CuCoMg [P$\bar{4}$m2, no. 115]; r2SCAN; ΔH$_f$ -0.01 eV atom⁻¹
MoVC [P2$_1$/c, no. 14]; r2SCAN; ΔH$_f$ -0.37 eV atom⁻¹
CaBiSiO4Cl [P2/c]; r2SCAN+rVV10; ΔH$_f$ -2.58 eV atom⁻¹
ScBe4C2N [R3m]; r2SCANh; ΔH$_f$ -0.72 eV atom⁻¹
RuFe$_3$CaSrSi$_4$ [P4/nmm, no. 129]; r2SCAN; ΔH$_f$ -0.39 eV atom⁻¹
YNiNbO5 [Pbam]; r2SCAN+U; ΔH$_f$ -2.83 eV atom⁻¹
TiCuBiO$_4$ [P4mm, no. 99]; r2SCAN+rVV10; ΔH$_f$ -1.92 eV atom⁻¹
Pd2CaBaO5 [No. 11]; r2SCAN; ΔH$_f$ -1.68 eV atom⁻¹